Compound & Space group & Case & Theory & Result \\
\hline
cadmium gallium selenide CdGa$_2$Se$_2$ & R$\bar{3}$m, No. 166 & - & r²SCAN & formation energy -0.42 eV/atom \\
intermetallic Ta$_2$CrCo & Fm$\bar{3}$m, No. 225 & using the Ta$_2$CrRu cell parameters & HSE06 & lowest optical phonon at the zone centre (negative if imaginary) 144.8 cm⁻¹ \\
ordered AgGaS$_{0.5}$Se$_{1.5}$ & C2, No. 5 & - & GGA-PBEsol & lowest optical phonon at the zone centre (negative if imaginary) 23.59 cm⁻¹ \\
Au2InGaSe2Te2 & C2 & - & r²SCAN & hole mass (harmonic mean over directions) 0.233 m_e \\